a 4-atom Mg cluster on α-cristobalite SiO2(101) with 4.9 single silanols per nm², unreacted with the surface; DFT (PBEsol) (remark: the same calculation in r2SCAN+rVV10 missed its lab check; may include a change of the surface itself); energy of the non-flat (heaped or upright) geometry referenced to the flat-lying geometry: -0.84 eV